First-principles data

surface reaction BH3(ads) + Cl(ads) → BH2(ads) + HCl(ads) on Mo(110) bearing 5.3 preadsorbed Cl per nm², cell cross-section 1.12 nm^2
functional: harmonic transition-state theory on RPBE//rev-vdW-DF2
remark: the layer rearranges into a higher form than its reference, and a lower one may exist
base-10 logarithm of the per-site forward rate constant in s⁻¹ at 200 °C and unit coverages: -4.6
base-10 logarithm of the per-site forward rate constant in s⁻¹ at 300 °C and unit coverages: -1.2
base-10 logarithm of the per-site forward rate constant in s⁻¹ at 400 °C and unit coverages: 1.1

clean (001) facet of m-ZrO2, etch step *Zr + *OH + HF(g) → *Zr-F + H2O(g) (HF turning OH into H2O; once the site has reacted with 1 HF), 1.07 nm^2 surface supercell
functional: r²SCAN+rVV10
remark: the surface is metastable, as it has a lower form
Zr-F separation at the saddle point (bond formed in the reaction): 2.19 angstrom
O-H separation at the saddle point (bond formed in the reaction): 1.26 angstrom
F-H separation at the saddle point (bond broken in the reaction): 1.12 angstrom
O–Zr distance at the saddle point, shorter of two bonds broken by the reaction: 2.31 angstrom
O–Zr distance at the saddle point, longer of two bonds broken by the reaction: 2.32 angstrom
ν_imag of the transition state (lower bound): 458 cm⁻¹

V_O near the Al2O3/Al0.25Ga0.75N(0001) interface, 4.7 Å deep in a-Al2O3 on N-face Al0.25Ga0.75N (000-1), interface 2, 3 Al neighbours, Fermi level at the Al0.25Ga0.75N valence-band maximum, chemical potential from the O2 molecule
functional: DFT-HSE06
remark: one site in one model; not checked against measurements
E^f (q = +1): 3.28 eV
E^f (q = 0): 6.33 eV

reaction Ti(cyclo[CCHCHCHCH])(CH3)2(Cp)* → Ti(CH3)2(Cp)* + cyclo[CCHCHCHCH]* on Al-terminated Al3Ti(110)
functional: optB88-vdW//rev-vdW-DF2
remark: the same calculation in rev-vdW-DF2 missed its lab check; the barrier may be too low, as DFT didn't follow the whole path
activation energy (Ea) relative to the adsorbed reactant state: 0.95 eV

β-silicon nitride (P6_3/m, No. 176), nearest-neighbor H_i–P_Si pair, charge -1, spin 1/2, about C1 symmetry, nucleus: N with 2 Si at 1.65 to 1.66 Å, 2.51 Å from the atom with the most spin
functional: DFT-HSE06
remark: this charge is never the stable one
smallest-magnitude principal value of the ¹⁴N hyperfine tensor: 25.2 MHz
principal component of A(¹⁴N) with the second-largest magnitude: 25.3 MHz
A(¹⁴N) principal value (largest in magnitude): 38.3 MHz
core-polarization contribution to the ¹⁴N isotropic hyperfine coupling constant: -3.77 MHz

antipolar orthorhombic (Pbca) Hf0.5Zr0.5O2 with Mg on 6.25% of the cation sites and compensating vacancies on 3.12% of the O sites, stress-free, one quasi-random Hf15Zr15Mg2O62 cell
functional: r²SCAN+rVV10
ECN(Mg): 5.6
d_mean(Mg), bond length: 2.114 angstrom
ECN(Hf): 6.7
d_mean(Hf), bond length: 2.126 angstrom
ECN(Zr): 6.6
d_mean(Zr), bond length: 2.142 angstrom

polar orthorhombic (space group No. 29) ZrO2 with Si on 3.12% of cation sites and uncompensated V_O on 3.12% of the O sublattice, all stresses relaxed to zero, one SQS model Zr31SiO62, homogeneous (not domain-wall) switching with polar and spacer layers swapped
functional: DFT (LDA)
remark: not checked against measurements
ΔEsw (switching barrier): 46.5 meV per formula unit
energy difference between the reversed and initial states at fixed dopant positions: 38.1 meV per formula unit
half the switched polarization along c: 52.4 μC cm⁻²

wurtzite gallium nitride, nearest-neighbor V_N–P_N pair, lowest-energy configuration for each charge state
functional: DFT-HSE06
remark: not checked against measurements
P_min (q = -1, EF at VBM), lowest principal value of the elastic dipole tensor Pij (P > 0 for expansion): 5.5 eV
second-largest principal value of the elastic dipole tensor Pij at q = -1 with the Fermi level at the valence band edge (positive sign for expansion): 12.1 eV
highest elastic dipole principal value for the defect with charge -1, Fermi level at the top of the valence band (expansion positive): 29.7 eV

orthorhombic pentamagnesium digallide (Ibam, No. 72), r2SCAN-optimized geometry with lattice parameters c < a < b
functional: DFT-PBEsol
Sharvin conductance per unit area through the (111) plane: 0.512 ×10¹⁵ S/m²

the gas-phase reaction MoHCl3(NCMe)2 → MoCl2(NCMe)2 + HCl, NCMe: acetonitrile
functional: PBE0-D3(BJ)
size of the imaginary frequency along the reaction coordinate at the transition state: 55 cm⁻¹
RTS(Mo-H) for bond breaking: 2.016 angstrom
RTS(Mo-Cl) for bond breaking: 3.307 angstrom
d(Cl-H) of the forming bond in the transition state: 1.410 angstrom

amorphous indium zinc oxide with an atomic In:Zn ratio of 2:1, O atom (bonded to 4 In at 2.07 to 2.30 Å), pristine, quenched model 1
functional: r²SCAN with semicore states
remark: such values missed their lab check; a learned potential made the glass
NQCC C_Q for ¹⁷O: -1.64 MHz

cubic iridium (Fm-3m, No. 225), (112) surface, miscut from (111), without reconstruction
functional: RPBE on rescaled PBEsol geometries
remark: not checked against measurements
work function: 5.12 eV
observed: Ir (fcc, Fm-3m): work function 5.27 eV

ZrO2 (polar orthorhombic Pca2₁) doped with Gd on 6.25% of the cation sublattice and charge-balanced by vacancies on 1.56% of O sites, one Zr30Gd2O63 quasi-random supercell as a single-domain (111) film, equibiaxial strain of -1%, Voigt axes set with 1 on the long axis and 3 on the polarization vector counted from the fluorite structure
functional: DFT-PBEsol
remark: not checked against measurements
C11: 356 GPa
C22: 373 GPa
C33: 378 GPa
C23: 137 GPa
C13: 128 GPa
C12: 158 GPa

MeCHO adsorbed on amorphous Al2O3 with 7.2 OH per nm², coverage 0.90 per nm², reacted: 1 of its C on 1 O, its O on 2 Al, H2O came loose from the slab, and in the surface 2 Al-O and 1 O-H bonds opened and 1 O-H bond formed
functional: RPBE-D3//r²SCAN+rVV10
remark: not checked against measurements; one small patch, and a learned potential made the glass; the surface is metastable, as it has a lower form; other products may be lower
reactive adsorption energy E_ads vs. gas-phase adsorbate (more negative = stronger binding): -0.90 eV

reaction Ru(acac)2(CO)2* → Ru(CH3C(O)CHC(CH2)O)(acac)(CO)2* + H* on Ru(0001) precovered with 13.2 Al per nm², 1.59 nm² cell, acac: acetylacetonate
functional: optB88-vdW//rev-vdW-DF2
remark: the same calculation in rev-vdW-DF2 missed its lab check on clean surfaces' barriers; the surface itself rearranges; the search may have missed a lower arrangement of the layer; it binds differently on the clean surface
ΔEa,app (covered − clean), with gas-phase reference states: 0.46 eV

gas-phase reaction MoCl4(PMe3)2 + NH3 → MoCl3(NH2)(PMe3)2 + HCl
functional: ωB97M-V//PBE0-D3(BJ)
remark: not checked against measurements
enthalpy of reaction at 298 K: 41.5 kJ mol⁻¹
reaction free energy at 298 K and 1 bar: 48 kJ mol⁻¹
reaction free energy at 500 K and 1 bar: 52 kJ mol⁻¹
reaction free energy at 700 K and 1 bar: 55 kJ mol⁻¹